First-principles data

- rutile SnO₂(110), hydroxylated with 4.7 terminal OH/nm² and 4.7 bridging OH/nm², reaction O-H* + In(acac)3 → O-In(acac)2* + Hacac (first ligand exchange), 1.29 nm² cell: r2SCAN+rVV10 (remark: this method missed its lab check on barriers; sensitive to the slab's thickness; the saddle may be that of another motion) Ea,overall incl. desorption (largest energy increase from any state to a later one) 0.91 eV
- bare Pt(111) surface, ordered monolayer of the carboxylic acid C5H10O2 (R-COOH → RCOO* + ½ H2, R = butyl), 5 molecules per nm², 1 per cell: rev-vdW-DF2 (remark: this kind of calculation missed its lab check; such tilts were far too large) cant angle of the chains from the surface normal 33 °
- HfZrO₄ in Pc, Hᵢ–Ga_{Hf} center, polar orthorhombic phase, Hf and Zr in alternate (001) planes, charge +1, spin 1/2, about C1 symmetry, nucleus: O with 2 Hf at 2.05 to 2.12 Å and 1 Zr at 2.16 Å, 4.86 Å from the atom with the most spin: DD-PBE0 on HSE06 geometries (remark: a lower, rearranged state exists) isotropic part of the ¹⁷O hyperfine tensor -3.63 MHz, anisotropic ¹⁷O hyperfine coupling constant b (A∥ = a + 2b) -4.15 MHz, ¹⁷O quadrupolar coupling constant CQ 1.16 MHz, net spin within the atom's Voronoi cell 0.023 electrons
- hcp Co in P6₃/mmc, Vac_{Co}–Au_{Co} center, in the lowest form on its migration path: PBEsol site-projected magnetic moment at the solute, μ_solute 0.1 Bohr magnetons, difference in total spin moment between the defective and perfect supercells, M(defect) − M(perfect) -2.8 Bohr magnetons
- AuAl2 in Fm-3m: PBEsol on rescaled r2SCAN geometries (remark: not checked against measurements) bulk Sharvin conductance per unit area in the [100] direction at 300 K 0.742 ×10¹⁵ S/m²
- wurtzite AlN, point defect Coᵢ, charge -1, no free-carrier scattering, 1e20 defects/cm³: PBEsol (partly with r2SCAN force constants) + T-matrix and Boltzmann transport (remark: the same calculation in r2SCAN missed its lab check on dopants that give free carriers; the defect's scattering is probably a little low; from a small supercell, whose images affect the defect strongly) phonon thermal conductivity normal to the c-axis at 300 K 125 W/(m·K), lattice thermal conductivity along the c axis at 300 K 124 W/(m·K)
- 4H-SiC, Mg_{Si}–Be_{Si} center, 4H polytype, charge 0, spin 1, on the hexagonal site of Si and the hexagonal site of Si, about C1 symmetry, nucleus: C with 3 Si at 1.86 to 1.90 Å, 5.52 Å from the atom with the most spin: DD-PBE0 on HSE06 geometries (remark: may be spin-contaminated) ¹³C isotropic hyperfine parameter a_iso -12.3 MHz, dipolar ¹³C hyperfine coupling constant T (A∥ = a_iso + 2T) -8.48 MHz, net spin within the atom's Voronoi cell -0.179 electrons
- the aqueous cleavage of the Al-N bond of AlCl2(H2O)-NHAl(OH)2(H2O) (a cluster model of AlN) by HF, 3 further explicit waters, etchant at 1 mol/L, a path on which the metal first binds the new group: ωB97M-V/C-PCM//B3LYP-D4 (remark: this method missed its lab check; the metal has fewer neighbors than in many solids, so may react far more easily than its film; the metal may hold too few waters; ωB97M-V's barriers on metals are below measured ones; forms with a further bridge, which can be much lower, were left out) maximum Gibbs energy rise from the reactants or any minimum to a later transition state at 25 °C 57.7 kJ/mol, log10(k_Eyring/s⁻¹) per bond at 25 °C with 1 mol/L etchant 2.7